Within r²SCAN, ZrAsSe (P4/nmm) is found to have an unscreened Drude plasma energy of 4.80 eV, a lowest bare plasma energy over all polarisations of 1.25 eV, a lowest plasmon energy of 19.23 eV, a solar energy absorption of an opaque layer of 51 %, a luminous transmittance of a 10 nm thick film of 34 % and a width of the hyperbolic frequency range of 0.55 eV.
ZrNiCuAl (P6₃mc) was studied in r²SCAN, where its unscreened Drude plasma energy equals 3.04 eV, its lowest bare plasma energy over all polarisations equals 2.24 eV, its lowest plasmon energy equals 15.02 eV, its solar energy absorption of an opaque layer equals 50 %, its luminous transmittance of a 10 nm thick film equals 22 % and its width of the hyperbolic frequency range equals 0.00 eV.
Within r²SCAN, SrAg2Ga2 (P4/nmm) is found to have an unscreened Drude plasma energy of 5.41 eV, a lowest bare plasma energy over all polarisations of 3.74 eV, a lowest plasmon energy of 10.32 eV, a LSPR quality factor −ε′/ε″ (λ = 633 nm) of 1.3, a solar energy absorption of an opaque layer of 26 % and a luminous transmittance of a 10 nm thick film of 35 %.
Pd₃Cu₂Zn (P4/mmm) was studied in r²SCAN, where its unscreened Drude plasma energy equals 5.83 eV, its lowest bare plasma energy over all polarisations equals 5.75 eV, its LSPR quality factor −ε′/ε″ (λ = 633 nm) equals 0.48, its solar energy absorption of an opaque layer equals 36 %, its luminous transmittance of a 10 nm thick film equals 26 % and its width of the hyperbolic frequency range equals 0.00 eV.
ScCoIr₂B (P4/mmm) was studied in r²SCAN, where its unscreened Drude plasma energy equals 3.49 eV, its lowest bare plasma energy over all polarisations equals 2.74 eV, its lowest plasmon energy equals 15.11 eV, its solar energy absorption of an opaque layer equals 51 %, its luminous transmittance of a 10 nm thick film equals 19 % and its width of the hyperbolic frequency range equals 0.18 eV.
Within r²SCAN, Mg₂Ga₆Sn (Imm2) is found to have an unscreened Drude plasma energy of 5.94 eV, a lowest bare plasma energy over all polarisations of 4.95 eV, a lowest plasmon energy of 13.63 eV, a LSPR quality factor −ε′/ε″ (λ = 633 nm) of 0.61, a solar energy absorption of an opaque layer of 24 % and a luminous transmittance of a 10 nm thick film of 11 %.
Within r²SCAN, ZrTiCu2 (Fm-3m) is found to have an unscreened Drude plasma energy of 3.97 eV, a lowest plasmon energy of 14.00 eV, a LSPR quality factor −ε′/ε″ (λ = 633 nm) of 0.22, a solar energy absorption of an opaque layer of 43 %, a luminous transmittance of a 10 nm thick film of 43 % and an average imaginary part of the interband relative permittivity (800–2500 nm) of 38.
Within r²SCAN, SrMg4Ir (Pmma) is found to have an unscreened Drude plasma energy of 3.52 eV, a lowest bare plasma energy over all polarisations of 2.70 eV, a lowest plasmon energy of 10.44 eV, a LSPR quality factor −ε′/ε″ (λ = 633 nm) of 0.77, a solar energy absorption of an opaque layer of 34 % and a luminous transmittance of a 10 nm thick film of 39 %.
Zn₅Ga (P6̄2m) was studied in r²SCAN, where its unscreened Drude plasma energy equals 8.15 eV, its lowest bare plasma energy over all polarisations equals 7.29 eV, its lowest plasmon energy equals 12.67 eV, its LSPR quality factor −ε′/ε″ (λ = 633 nm) equals 0.32, its solar energy absorption of an opaque layer equals 22 % and its luminous transmittance of a 10 nm thick film equals 7 %.
Within r²SCAN, FeCo2SnN (P4/mmm) is found to have an unscreened Drude plasma energy of 2.59 eV, a lowest bare plasma energy over all polarisations of 2.31 eV, a lowest plasmon energy of 16.36 eV, a solar energy absorption of an opaque layer of 48 %, a luminous transmittance of a 10 nm thick film of 17 % and a width of the hyperbolic frequency range of 0.00 eV.
Within r²SCAN, L12 Mn3Ir (Pm-3m) is found to have an unscreened Drude plasma energy of 4.31 eV, a lowest plasmon energy of 21.22 eV, a solar energy absorption of an opaque layer of 41 %, a luminous transmittance of a 10 nm thick film of 14 % and an average imaginary part of the interband relative permittivity (800–2500 nm) of 26.
Within r²SCAN, Ni₆Cu₂N (Fm3̄m) is found to have an unscreened Drude plasma energy of 3.37 eV, a LSPR quality factor −ε′/ε″ (λ = 633 nm) of 0.17, a solar energy absorption of an opaque layer of 40 %, a luminous transmittance of a 10 nm thick film of 27 % and an average imaginary part of the interband relative permittivity (800–2500 nm) of 45.
SrMgAlSn₂ (I4̄m2) was studied in r²SCAN, where its unscreened Drude plasma energy equals 4.24 eV, its lowest bare plasma energy over all polarisations equals 3.22 eV, its lowest plasmon energy equals 12.21 eV, its solar energy absorption of an opaque layer equals 46 %, its luminous transmittance of a 10 nm thick film equals 20 % and its width of the hyperbolic frequency range equals 0.00 eV.
Within r²SCAN, Mg2Ir2B (Cmmm) is found to have an unscreened Drude plasma energy of 4.75 eV, a lowest bare plasma energy over all polarisations of 3.65 eV, a lowest plasmon energy of 1.61 eV, an above-plasmon transparency window width of 0.00 eV, a solar energy absorption of an opaque layer of 49 % and a luminous transmittance of a 10 nm thick film of 34 %.
ScMg₃ (Pm3̄m) was studied in r²SCAN, where its unscreened Drude plasma energy equals 3.72 eV, its lowest plasmon energy equals 11.49 eV, its LSPR quality factor −ε′/ε″ (λ = 633 nm) equals 0.38, its solar energy absorption of an opaque layer equals 36 %, its luminous transmittance of a 10 nm thick film equals 33 % and its average imaginary part of the interband relative permittivity (800–2500 nm) equals 41.
Within r²SCAN, Sc₄Rh₅Zn (P4/mmm) is found to have an unscreened Drude plasma energy of 4.21 eV, a lowest bare plasma energy over all polarisations of 4.09 eV, a lowest plasmon energy of 10.99 eV, a LSPR quality factor −ε′/ε″ (λ = 633 nm) of 0.40, a solar energy absorption of an opaque layer of 42 % and a luminous transmittance of a 10 nm thick film of 39 %.